DFT results

ErHCl in #166 by r2SCAN+rVV10 => imaginary dielectric function ε_2 (interband only) at 0.5 eV 2.3, imaginary dielectric function ε_2 (interband only) at 0.75 eV 5.8, imaginary dielectric function ε_2 (interband only) at 1 eV 4.7, imaginary dielectric function ε_2 (interband only) at 1.25 eV 4.1, imaginary dielectric function ε_2 (interband only) at 1.5 eV 3.8, imaginary dielectric function ε_2 (interband only) at 2 eV 5.0